Crystal  System  Theory  Remark  Quadrupole coupling C_Q of ⁶⁷Zn [MHz]  Field-gradient asymmetry η
low-density a-InGaZnO4 (ρ = 5.53 g/cm³)  Zn atom (bonded to 4 O at 1.89 to 2.06 Å), non-defective cell, melt-quench realization 1  r²SCAN  such values missed their lab check; a learned potential made the glass  -23.2  0.80